* AlCl5Cs2 (space group No. 123): mTASK (remark: doubtful) directionally averaged hole effective mass (harmonic mean) 2.779 m0
* OZr (space group No. 189), on the lattice of TiO: r2SCAN DOS within ~0.2 eV of EF 0.041 states/eV per atom, polarization-averaged intraband plasma energy 2.142 eV, ħω_p,ab 2.152 eV, free-carrier plasma energy in the c direction 2.121 eV, product of resistivity and electron mean free path, averaged over directions 72.83 10⁻¹⁶ Ω m², basal-plane ρλ 71.79 10⁻¹⁶ Ω m²